Computed values

crystal	symmetry	functional	Eg^dir − Eg (DD-r2SCANH) [eV]
LuTeI	P3m1	DD-r²SCANH with spin-orbit coupling	0.86